CdSnSb2 (R3m), +1.5% uniaxial strain along [1-100] | MACE-MPA-0 (machine-learned potential) | volume 36.1 Å³/atom